DFT results

ordered GaTe0.5S0.5 (Ima2, #46) | GGA-PBE | density 4.676 g/cm³ | mean nearest-neighbour distance 2.613 angstrom | a 6.331 angstrom | lattice parameter b 7.633 angstrom | c-axis lattice parameter 8.791 angstrom | d_avg (Ga site to first-shell neighbours) 3.473 angstrom
Ba2HfRuO6 (Fm-3m, #225), [001] axis strained uniaxially by +1.5% | r²SCAN | density 7.879 g/cm³ | mean nearest-neighbour distance 2.192 angstrom | shortest Hf nearest-neighbour distance 2.063 angstrom | longest Hf bond length in the first coordination shell 2.098 angstrom | mean transverse strain ε_trans -0.323 %
TaMo2 (P-3m1) | GGA-PBE | density 12.50 g/cm³ | mean nearest-neighbour distance 2.759 angstrom | a 4.511 angstrom | c-axis lattice parameter 2.810 angstrom | average Ta-site bond length (8 nearest neighbors) 2.785 angstrom
AgCuAl2 (P3m1, #156) | GGA-PBEsol | density 6.249 g/cm³ | mean nearest-neighbour distance 2.625 angstrom | a 2.849 angstrom | c-axis lattice parameter 8.518 angstrom | average Ag-site bond length (12 nearest neighbors) 2.790 angstrom
Hf4BNS2 (P-3m1) | GGA-PBEsol | density 11.41 g/cm³ | mean nearest-neighbour distance 2.370 angstrom | a 3.374 angstrom | c-axis lattice parameter 11.85 angstrom
ZrTa3C4 (Pmm2, #25) | GGA-PBE | density 11.72 g/cm³ | mean nearest-neighbour distance 2.272 angstrom | a 3.102 angstrom | lattice parameter b 5.780 angstrom | c-axis lattice parameter 5.390 angstrom | average C-site bond length (10 nearest neighbors) 2.564 angstrom
ordered Hf0.75Ti0.25O2 (P-43m, #215) | GGA-PBEsol | density 9.370 g/cm³ | mean nearest-neighbour distance 1.988 angstrom | a 5.014 angstrom | average Ti-site bond length (4 nearest neighbors) 1.861 angstrom
PTaO4 (Cmmm, #65) | GGA-PBE | density 6.690 g/cm³ | mean nearest-neighbour distance 2.009 angstrom | a 6.608 angstrom | lattice parameter b 6.786 angstrom | c-axis lattice parameter 3.055 angstrom | average P-site bond length (6 nearest neighbors) 2.027 angstrom
Ba2MnFeO6 (P4/mmm, #123) | GGA-PBEsol | density 6.684 g/cm³ | mean nearest-neighbour distance 2.112 angstrom | a 5.546 angstrom | c-axis lattice parameter 3.889 angstrom | average Ba-site bond length (12 nearest neighbors) 2.765 angstrom
BAs (P6_3/mmc, #194) | rVV10 | density 3.773 g/cm³ | mean nearest-neighbour distance 1.961 angstrom | a 3.397 angstrom | c-axis lattice parameter 7.553 angstrom | average As-site bond length (3 nearest neighbors) 1.961 angstrom [experiment: BAs (zincblende, F-43m): density = 5.22 g/cm³ (300 K)]
TaNbO5 (P1), P1 order with 67% unlike pairs | GGA-PBE (remark: doubtful: the cells may differ in a second way, such as a distortion that only some of them made, so their differences needn't come from the stated change) | density 5.910 g/cm³ | mean nearest-neighbour distance 1.874 angstrom
SiMoN2 (P3m1, #156) | GGA-PBE | density 5.980 g/cm³ | mean nearest-neighbour distance 1.825 angstrom | a 2.894 angstrom | c-axis lattice parameter 5.820 angstrom | average Si-site bond length (4 nearest neighbors) 1.757 angstrom